{"compound": "LaBiSnS5", "space_group": "Pnma", "method": "r²SCAN+rVV10", "cell volume per atom [Å³ per atom]": 23}
{"compound": "CaCrSb", "space_group": "No. 129", "system": "gap: HSE06, wavelength: 589, thickness: 500", "method": "r²SCAN+rVV10", "calculated Kane energy parameter of the lowest vertical band-to-band transition [eV]": 0.00}
{"compound": "MgMn3Te4", "space_group": "No. 129", "method": "r²SCAN+rVV10", "E_f [eV atom⁻¹]": -0.7}
{"compound": "NiGa2ZrN4", "space_group": "Pmmm", "method": "r²SCAN", "ρ [g/cm^3]": 5.74, "decomposition energy (negative if stable) [meV per atom]": 111, "cohesive energy Ec [eV atom⁻¹]": 5.14, "density of states at the Fermi level [per eV per atom]": 0.25}
{"compound": "rock-salt CdTe(221) slab", "space_group": "No. 225", "method": "r²SCAN+rVV10", "remark": "perhaps lowered by a distortion", "surface energy per unit area [J/m2]": 0.5}
{"compound": "Ca3IrO6", "space_group": "R-3", "method": "r²SCAN", "E_f [eV atom⁻¹]": -2.4}
{"compound": "Ag3As", "space_group": "Imm2", "method": "r²SCAN+rVV10", "net magnetic moment μ [μB/atom]": 0.0}
{"compound": "Hf4FeSi", "space_group": "P4/mcc", "method": "r²SCAN", "E_f [eV atom⁻¹]": -0.4}
{"compound": "ScNb3O6", "space_group": "No. 189", "method": "r²SCAN", "ρ [g/cm^3]": 5.81, "decomposition energy (negative if stable) [meV per atom]": 17, "cohesive energy Ec [eV atom⁻¹]": 6.97}
{"compound": "Cr2ZnGe", "space_group": "No. 4", "system": "spin-restricted", "method": "r²SCAN", "E_f [eV atom⁻¹]": 0.3}
{"compound": "BaCoO2", "space_group": "C2", "system": "(10-2) surface", "method": "r²SCAN", "VBM depth below vacuum [eV]": 3.2}
{"compound": "Ni2Ga2O5", "space_group": "No. 11", "method": "r²SCAN+U", "decomposition energy (negative if stable) [meV per atom]": 32}
{"compound": "Mg2MnAl2", "space_group": "No. 139", "method": "r²SCAN", "maximum magnetic moment on an individual atom [μB]": 3.30, "net magnetization [T]": 0.45, "magnitude of the spin polarization at the Fermi level [%]": 10, "energy by which FM order is favored over the best competing order [meV per magnetic atom]": 27}
{"compound": "ZrNBr", "space_group": "No. 59", "method": "r²SCAN+rVV10", "net magnetic moment μ [μB/atom]": 0.0}
{"compound": "HgZnAs4", "space_group": "No. 5", "method": "r²SCAN", "bulk elastic modulus [GPa]": 38}
{"compound": "NiAl2O4", "space_group": "No. 166", "method": "r²SCAN+U+rVV10", "remark": "the magnetic order is undecided", "maximum magnetic moment on an individual atom [μB]": 1.71, "net magnetization [T]": 0.31, "energy by which FM order is favored over the best competing order [meV per magnetic atom]": 0.0}
{"compound": "ZnGaSe2", "space_group": "No. 121", "method": "r²SCAN+rVV10", "cell volume per atom [Å³ per atom]": 25}
{"compound": "MoMnC", "space_group": "No. 14", "method": "r²SCAN", "maximum magnetic moment on an individual atom [μB]": 2.81, "net magnetization [T]": 0.00, "magnitude of the spin polarization at the Fermi level [%]": 0.00, "energy by which FM order is favored over the best competing order [meV per magnetic atom]": -69}
{"compound": "Ti2PdIn", "space_group": "No. 139", "method": "GGA-PBEsol", "net magnetic moment μ [μB/atom]": 0.0}
{"compound": "CaNiN2", "space_group": "No. 72", "method": "r²SCAN", "remark": "the magnetic order is undecided", "net magnetic moment μ [μB/atom]": 0.0}
{"compound": "NiIrTaTe2", "space_group": "No. 186", "method": "r²SCAN+rVV10", "net magnetic moment μ [μB/atom]": 0.0}
{"compound": "Sc3InSe6", "space_group": "No. 12", "method": "r²SCAN+rVV10", "net magnetic moment μ [μB/atom]": 0.0}
{"compound": "LiTcN2", "space_group": "No. 160", "method": "r²SCAN", "ρ [g/cm^3]": 6.09, "cohesive energy Ec [eV atom⁻¹]": 4.94}
{"compound": "PbTiO4", "space_group": "No. 15", "method": "r²SCAN+rVV10", "cell volume per atom [Å³ per atom]": 11}
{"compound": "Mn3MoO6", "space_group": "No. 146", "system": "start: HSE06", "method": "spin-polarised G0W0@HSE06", "HSE06+G0W0 offset of the lowest empty d level above the conduction band minimum [eV]": 0.00}
{"compound": "Zn4MnFe3O8", "space_group": "P1", "method": "r²SCAN+U", "shear modulus [GPa]": 24, "modulus of elasticity in tension [GPa]": 67}
{"compound": "Sr2Fe3O6Se", "space_group": "No. 121", "method": "HSE", "E_f [eV atom⁻¹]": -2.1}
{"compound": "RuOs2O6(111) slab", "space_group": "No. 58", "method": "r²SCAN", "surface energy per unit area [J/m2]": 1.7}
{"compound": "Cu3Au-type MnPt3", "method": "r²SCAN", "maximum magnetic moment on an individual atom [μB]": 4.06, "net magnetization [T]": 0.89, "magnitude of the spin polarization at the Fermi level [%]": 22, "energy by which FM order is favored over the best competing order [meV per magnetic atom]": 29, "expt.": "ordered moment 3.6 μB (for Mn), saturation magnetisation 0.8 T (annealed, atomically ordered)"}
{"compound": "CsSi", "space_group": "P-43n", "method": "HSE", "calculated energy band gap [eV]": 2.1}
{"compound": "Ca3RhBi3", "space_group": "No. 11", "method": "r²SCAN", "E_f [eV atom⁻¹]": -0.8}
{"compound": "TiTa2FeCoGeC3", "space_group": "No. 99", "method": "GGA-PBEsol", "cell volume per atom [Å³ per atom]": 11}